Simulation summary

formula, symmetry, method, cell volume per atom [Å3/atom]
CdInSbS, R3m, DFT-LDA, 29
Al₂C, P6₃/mmc, rVV10, 13